Simulation summary

Calculations on the (100) surface of Ti2SeS (Imm2) (5.0 Å film) with PBE yield a density of states N(E) averaged over approximately EF ± 0.2 eV of 0.903 states/eV per atom.